Simulation summary

Q: What does r2SCAN give for Tc incorporated on the Hf sublattice in m-HfO2 (in its lowest form at each charge) (remark: the supercell may bias an open shell's anisotropy; not checked against measurements)?
A: The slope of defect formation energy vs. (001) biaxial tensile strain, charge state -1, Fermi level at VBM is 8 meV/% and the strain derivative of the defect formation energy under uniaxial tension along [100], charge state -1, Fermi level at the VBM is -60 meV/%.

Task: estimate the HSE06 result for the point defect Ni_Zr in baddeleyite (ZrO2) (most stable configuration of each charge state) (remark: the supercell may bias an open shell's anisotropy; not checked against measurements).
Answer: slope of defect formation energy vs. (001) biaxial tensile strain, charge state -2, Fermi level at VBM -55 meV/% and strain derivative of the defect formation energy under uniaxial tension along [100], charge state -2, Fermi level at the VBM -75 meV/%